{"formula": "bare (110) surface of InAs", "case": "band of the C-H stretch of CH3 bonded to N (the higher in wavenumber of 2 such; 2 modes per cell) at the reacting site after the step SiMe3(NMe2) → SiMe3* + NMe2*, 1.6 nm² cell", "xc": "GGA-PBEsol", "remark": "not checked against measurements; the product may have lower forms", "IR intensity per cell from the dynamic dipole normal to the surface [km/mol]": 82}
{"formula": "pristine Cu(111)", "case": "Zr atom (bonded to 4 N, and to Cu of the surface) of intact adsorbed Zr(NEtMe)4, coverage 0.67 per nm²", "xc": "r2SCAN ΔSCF on r2SCAN+rVV10 geometries", "remark": "not checked against measurements; less sure for a transition metal in a compound", "core-level Zr 3d5/2 binding-energy shift (relative to Zr bonded to 4 N in gaseous Zr(NEtMe)4, after adding the adsorbate-free surface's work function) [eV]": 0.22, "initial-state part of the Zr 3d5/2 shift (relative to Zr bonded to 4 N in gaseous Zr(NEtMe)4, after adding the adsorbate-free surface's work function) [eV]": 2.10, "final-state (screening) part of the Zr 3d5/2 shift (relative to Zr bonded to 4 N in gaseous Zr(NEtMe)4, after adding the adsorbate-free surface's work function) [eV]": -1.88}
{"formula": "zinc-blende CdTe", "sg": "F-43m", "case": "Ge on Cd's site, net spin 0 μB at charge +2 and 1 μB at charge +1", "xc": "DD-r2SCAN + one-dimensional multiphonon theory with HSE06 coupling", "remark": "other routes probably dominate; depends on where the coupling is taken; such values missed their lab check badly, and real capture can be far faster", "direct MPE hole capture cross section at 300 K (initial charge +1) [cm²]": 6.2e-20}
{"formula": "rutile SnO2", "sg": "P42/mnm", "case": "Tc on Sn's site, charge +1, spin 1, about C2h symmetry, nucleus: O with 1 Tc at 1.95 Å and 2 Sn at 2.14 Å, 1.95 Å from the atom with the most spin, mean of 2 alike", "xc": "r2SCAN on HSE06 geometries", "remark": "in a test radical the isotropic part was over 25% off the all-electron value", "Fermi contact hyperfine coupling a_iso of ¹⁷O [MHz]": 0.97, "electron–nuclear dipolar coupling constant T for ¹⁷O (A∥ = A_iso + 2T) [MHz]": -3.15}
{"formula": "second intermediate in the H₃PO₄-assisted hydrolysis of the Si–N bond of Si(NHSiH₃)(NH₂)₂-NH₂ (silicon nitride cluster model) in aqueous solution", "case": "3 further explicit waters, etchant at 1 mol/L, associative path; at this point: adduct", "xc": "ωB97M-V/SMD//B3LYP-D4", "Wiberg index of the scissile Si–N bond to the leaving group": 0.75, "IAO atomic charge on the departing N atom [e]": -1.01}
{"formula": "an O vacancy near the interface of Hf0.5Zr0.5O2/SiO2 on Si(001)", "case": "0.6 Å into the amorphous SiO2 from interface 2, the first interface of SiO2 with Hf0.5Zr0.5O2, at a site bonded to 2 Si", "xc": "HSE", "remark": "one site in one model; the carrier is trapped on other atoms nearby; not converged with the cell's size; this method missed its lab check", "defect effective U parameter centered on charge state +1 [eV]": -2.81}
{"formula": "amorphous InGaZnO4 with 6.9 OH per nm²", "case": "band of the bend of OH bonded to Ga and In (the higher in wavenumber of 2 such; one mode per cell) at the reacting site before the step O-AlCl2* + H2O → O-AlCl(OH)* + HCl (earlier: AlCl3 monomer binds at O-H and loses Cl as HCl), 1.2 nm² cell", "xc": "r2SCAN+rVV10", "remark": "such values missed their lab check in r2SCAN+rVV10; one small patch, and a learned potential made the glass", "harmonic frequency ω [1/cm]": 1089, "harmonic frequency with H replaced by D [1/cm]": 802}
{"formula": "NaTaO₃ crystallized in a perovskite lattice", "case": "(111) film at +2% biaxial strain, space group P21/c, pseudocubic axes a ≤ b ≤ c, single domain at 0 K and fixed strain", "xc": "r2SCAN+rVV10 with PBEsol's Born charges and ε∞", "remark": "this method missed its lab check; its force constants are noisier than usual; the soft mode is very sensitive to the pseudopotentials", "lowest eigenvalue of ε(0)": 168, "middle eigenvalue of the static dielectric tensor": 259, "largest principal component of the total (electronic + ionic) static dielectric tensor": 377}
{"formula": "isolated-molecule (gas-phase) reaction Sn(N(CH₃)₂)4 + CH₃OH → Sn(N(CH₃)₂)3(CH₃O) + HN(CH₃)₂", "xc": "transition-state theory with Eckart tunneling on PBE0-D3(BJ)//ωB97X-D3(BJ)", "remark": "the same calculation in ωB97M-V missed its lab check on rates; overstated, as the saddle lies below the reactants", "log10 k_HPL at 100 °C (k in cm³/molecule/s)": -13.4, "log10 k_HPL at 200 °C (k in cm³/molecule/s)": -13.5, "log10 k_HPL at 300 °C (k in cm³/molecule/s)": -13.6, "log10 k_HPL at 400 °C (k in cm³/molecule/s)": -13.6}
{"formula": "an extra W atom in amorphous TiO2", "case": "Fermi level at mid-gap", "xc": "PBEsol on r2SCAN geometries", "remark": "not checked against measurements; a learned potential made the glass", "q of the most stable charge state [e]": 6}
{"formula": "wurtzite gallium nitride", "case": "Be–Ca complex (Be_Ga–Ca_Ga), in its lowest form at each charge", "xc": "HSE", "remark": "not checked against measurements", "P_min (q = -1, EF at VBM), lowest principal value of the elastic dipole tensor Pij (P > 0 for expansion) [eV]": 3.0, "intermediate principal component of the defect elastic dipole in charge state -1, Fermi energy at the valence-band maximum, positive for a defect that expands the host [eV]": 4.3, "maximum eigenvalue of the elastic dipole tensor Pij for q = -1 and EF = E_VBM (positive = expansive) [eV]": 5.5}
{"formula": "silicon replacing Hf at the (101) twin boundary in monoclinic HfO₂", "case": "substituting for Hf 1.6 Å from the boundary plane, charge 0, one solute atom per 0.82 nm²", "xc": "r²SCAN", "remark": "not checked against measurements", "solute segregation energy, referenced to a substitutional site in bulk HfO₂ (negative values favour segregation) [eV]": -1.15}
{"formula": "the reaction SiHCl3* → SiHCl2* + Cl* on Si-terminated tetragonal MoSi2(112) precovered with 3.6 (Cp) per nm²", "case": "1.65 nm² cell", "xc": "harmonic transition-state theory on optB88-vdW//rev-vdW-DF2", "remark": "the same calculation in rev-vdW-DF2 missed its lab check on clean surfaces' barriers; the layer rearranges into a higher form than its reference, and a lower one may exist; the barrier may be too high, as the path starts above the reactants' lowest state; the search may have missed a lower arrangement of the layer; DFT didn't follow the whole path", "log10 of the site-normalized backward rate constant in s⁻¹ at unit coverages, 300 °C": -2.7}
{"formula": "cyclo[CH₂CH₂CH₂CH₂CH₂]_ads → cyclo[CH₂CH₂CH₂CH₂CH]_ads + H_ads at the Al/Ru-terminated RuAl(110) surface", "xc": "harmonic transition-state theory on optB88-vdW//rev-vdW-DF2", "remark": "the same calculation in rev-vdW-DF2 missed its lab check on barriers", "log10 of the forward rate constant in s⁻¹ at 200 °C": 5.5, "log10 of the forward rate constant in s⁻¹ at 300 °C": 6.7, "log10 of the forward rate constant in s⁻¹ at 400 °C": 7.6, "log10 of the site-normalized backward rate constant in s⁻¹ at unit coverages, 300 °C": 6.6, "log10 of the reactive sticking probability at 300 °C": -2.9}
{"formula": "clean Si₀.₅Ge₀.₅(100) p(2x2) slab with tilted dimers", "case": "one impact of a neutral 15 eV Ar atom, incident along the normal, aimed at a point 0.1 Å from the highest Si atom, on a line that passes 0.10 Å from Si 0.9 Å below the top and 1.97 Å from Ge 3.1 Å below the top, slab at 0 K", "xc": "r2SCAN molecular dynamics", "remark": "one trajectory, not a mean", "kinetic energy of all atoms neither sputtered nor reflected at the end of the run (508 fs) [eV]": 4.80, "potential energy change at the end of the simulation (508 fs) [eV]": 5.23, "energy transferred to the surrounding solid, modelled by damping, over the full 508 fs trajectory [eV]": 3.08}
{"formula": "amorphous In-Ga-Zn oxide (In:Ga:Zn = 2:1:1)", "case": "In atom (bonded to 5 O; 2.69 Å from the defect) at interstitial H (charge -1; as a hydroxyl; nearest metals Zn at 2.6 Å, In at 2.7 Å, In at 3.0 Å, In at 3.1 Å and In at 3.1 Å)", "xc": "HSE06 on r2SCAN geometries", "remark": "such values missed their lab check, which had only other elements; a learned potential made the glass; metals trap two of the electrons, and in HSE06 such forms are almost never as stable as charge +1; includes a lasting rearrangement of the glass; the sign means little, as η is near 1", "¹¹⁵In quadrupole coupling C_Q (eQV_zz/h) [MHz]": -219}
{"formula": "α-alumina", "case": "N–Zr complex (N_O–Zr_Al), charge 0, C1 symmetry, local vibrational mode: the only one, mainly a stretch of Zr-N", "xc": "r²SCAN", "proportion of the vibrational mode's kinetic energy localised on the nitrogen of the defect": 0.77, "fraction of the mode's kinetic energy on a Zr atom 1.91 Å from the defect's N atom": 0.04, "vibration angle of the defect's N atom with respect to the c-axis [deg]": 59}
{"formula": "gaseous Al(allyl)", "case": "name: (allyl)aluminium", "xc": "binary-encounter-Bethe (BEB) theory on G0W0 levels//ωB97X-D3(BJ)", "remark": "not checked against measurements", "total ionization cross section at an incident electron energy of 10 eV [Å²]": 0.969, "total ionization cross section at an incident electron energy of 12 eV [Å²]": 2.03, "total ionization cross section at an incident electron energy of 15 eV [Å²]": 3.66, "total ionization cross section at an incident electron energy of 20 eV [Å²]": 6.39, "total ionization cross section at an incident electron energy of 30 eV [Å²]": 9.85, "total ionization cross section at an incident electron energy of 50 eV [Å²]": 12.0}
{"formula": "unmodified TiN (100) surface", "case": "ordered monolayer of C6H6O (R-OH → RO* + ½ H2, R = phenyl)", "xc": "optB88-vdW on rev-vdW-DF2 geometries", "remark": "not checked against measurements; a small difference, which magnifies errors; at one density or more, a ring has leant over, and binds through its carbons", "ΔE_rxn per additional molecule for a coverage change from 3.20 to 3.74 nm⁻² (exothermic if negative) [eV]": -0.9}
{"formula": "amorphous In-Ga oxide (In:Ga = 2:1)", "case": "O atom (bonded to 2 In and 1 Ga; 3.08 Å from the defect) at an O vacancy (charge 0; the missing O was bonded to 2 In and 1 Ga; nearest metals Ga at 1.5 Å, In at 1.9 Å, In at 2.4 Å, In at 3.2 Å and Ga at 3.3 Å)", "xc": "HSE06 on r2SCAN geometries", "remark": "such values missed their lab check; a learned potential made the glass", "oxygen-17 quadrupolar coupling C_Q [MHz]": 3.97}
{"formula": "As vacancy near the Al₂O₃/In₀.₅Ga₀.₅As(001) interface with As termination", "case": "1.1 Å into the In0.5Ga0.5As from interface 1, the upper As-terminated (001) face of In0.5Ga0.5As against Al2O3, at a site bonded to 1 Al + 1 Ga + 1 In", "xc": "HISS", "remark": "one site in one model; one charge is only metastable; not converged with the cell's size; a charge may be bound only by the small cell; the same calculation in HSE06 missed its lab check", "+1/0 CTL relative to the In₀.₅Ga₀.₅As VBM [eV]": 1.15}
{"formula": "cubic gallium phosphide", "case": "H interstitial (Hᵢ), charge +1, C3v symmetry, local vibrational mode: the 4th highest of 4, mostly of atoms other than the defect's H, in a phonon gap", "xc": "r²SCAN", "remark": "its lab check passed, but had no case like this", "harmonic frequency ω [1/cm]": 287}
{"formula": "amorphous Ga-Zn oxide (Ga:Zn = 1:1)", "case": "O atom (bonded to 3 Ga; 2.57 Å from the defect) at interstitial H (charge -1; as H on metal; nearest metals Ga at 1.5 Å, Zn at 2.1 Å, Ga at 2.7 Å, Zn at 2.9 Å and Ga at 3.1 Å)", "xc": "HSE06 on r2SCAN geometries", "remark": "such values missed their lab check; a learned potential made the glass; usually not the lowest form at this charge", "oxygen-17 quadrupolar coupling C_Q [MHz]": 5.67}
{"formula": "NiSi", "sg": "Pnma", "case": "free-standing 1.51 nm diameter [001] nanowire, 84 atoms per repeat, as Ni42Si42", "xc": "RPBE on rescaled r2SCAN geometries", "remark": "this method missed its lab check on elements' work functions; partly reconstructed from the ideal cut", "electron work function [eV]": 4.48}
{"formula": "bromellite (beryllium oxide)", "case": "vacancy-mediated Ni diffusion on the Be sublattice, path: the lowest for long-range travel within one plane, charge -2", "xc": "HSE", "remark": "not checked against measurements", "migration energy ΔEm [eV]": 1.83}
{"formula": "Ni3Si", "sg": "Pm-3m", "case": "Ar trapped at a vacancy of Si, Ar next to 12 Ni", "xc": "PBEsol on rescaled r2SCAN geometries", "remark": "not checked against measurements; the lowest interstitial has a host atom off its site, which may take a high barrier to reach; in the undisturbed crystal it would dissolve less, bind to vacancies more strongly and perhaps move faster; the small cell strains the interstitial, raising its energy", "vacancy trapping energy of interstitial argon neglecting zero-point energy (positive when trapping is favorable) [eV]": 6.75, "Ar–vacancy binding energy (relative to interstitial Ar, positive for attraction, with r2SCAN ZPE correction) [eV]": 6.75}
{"formula": "c-indium oxide", "case": "Cd at the In position (Cd_In), on the In site with 6 O neighbours at a mean 2.19 Å, net spin 1 μB at charge 0 and 0 μB at charge -1", "xc": "HISS + one-dimensional multiphonon theory with HSE06 coupling", "remark": "the host also self-traps holes; from an extrapolated curve; near or past the s-wave limit, so it only shows fast capture; such values missed their lab check badly, and real capture can be far faster", "direct MPE hole capture cross section at 300 K (initial charge -1) [cm²]": 2.8e-14}
{"formula": "Si(111), with one OH on each top Si atom, after replacing 2.6 OH per nm² by Cl", "case": "reaction OH(surface) + 1/2 Cl2(g) → Cl(surface) + 1/2 O2(g) + 1/2 H2(g), 1.15 nm² cell", "xc": "rev-vdW-DF2//r2SCAN+rVV10", "remark": "r2SCAN+rVV10 missed its lab check on metals", "mean ΔE_rxn from zero up to this coverage [eV]": 1.37}
{"formula": "Y substituting for Hf paired with an O vacancy at the 180° domain wall on (110) in polar orthorhombic (Pca2₁) Hf₀.₅Zr₀.₅O₂", "case": "with the tetragonal pattern reversed and the polar layers in register, cations ordered in planes that alternate along c, charge +1, defect at (0, 0, 0) and (0.25, -0.25, 0.25) of the non-polar parent's cell, 3-fold O site, one defect per 74 Å² of wall, wall moving with oxygen crossing the cation plane", "xc": "PBEsol on r2SCAN+rVV10 geometries", "remark": "not checked against measurements; depends on the cell's width", "barrier to domain-wall motion in the defect-free reference, same wall area [eV]": 0.256}
{"formula": "aluminum nitride (AlN)", "sg": "P6₃mc, #186", "case": "ordered C-for-Al substitution (1 per 8 Al sites), wurtzite structure, neutral Al7CN8 cell of symmetry Cm, in tension along [0001], other stresses relaxed", "xc": "GGA-PBEsol", "remark": "the cell distorts with no load, and only one orientation of that was followed", "Cauchy stress at 1% tensile strain [GPa]": 2.81, "Cauchy stress at 2.5% tensile strain [GPa]": 7.24, "Cauchy stress at 5% tensile strain [GPa]": 14.8, "Cauchy stress at 7.5% tensile strain [GPa]": 22.0, "Cauchy stress at 8.8% tensile strain [GPa]": 25.0, "Cauchy stress at 10% tensile strain [GPa]": 27.5}
{"formula": "bare Ir(111)", "case": "C atom (bonded to 3 H and N; one of 4 alike) of intact adsorbed Zr(NEtMe)4, coverage 0.63 per nm²", "xc": "PBEsol ΔSCF on r2SCAN+rVV10 geometries", "remark": "its lab check passed, but had no case like this", "BE(C 1s) relative to the Fermi edge with single-line experimental calibration [eV]": 284.51}
{"formula": "a-C:H with a hydrogen content of 36 at.% (simulation cell C₉₆H₅₄)", "case": "reaction C-C + HBr → C-Br + H-C of one molecule with one C-C bond, at one 1.57 Å bond picked as typical, with the attacked C bonded to 1 H and 3 C, and the leaving C to 4 C at angles of 98°, 104° and 121° to the bond, in the product", "xc": "r2SCAN+rVV10", "remark": "the glass is a bond-switching model; the product is barely a minimum", "distance between the attacked and leaving C atoms [Å]": 2.73, "distance from the molecule-derived Br to the attacked C site [Å]": 2.15, "distance between the attacking molecule's bromine and the transferring hydrogen [Å]": 2.56, "d(C_leaving–H_transferred) [Å]": 1.07}